Calculated properties

| crystal | symmetry | system | method | result |
|---|---|---|---|---|
| MnMoWV | #216 | - | GGA-PBEsol | calculated energy gap between occupied and unoccupied states 0.000 eV |
| Cd3Zn5S5Se3 | Pm | Bi substituting for Zn (site 3 of 5), 1 in 10 | PBE0-1/3 | calculated energy gap between occupied and unoccupied states 1.770 eV; net spin magnetic moment per cell 1 μB; largest local spin magnetic moment μ_spin 0.323 μB |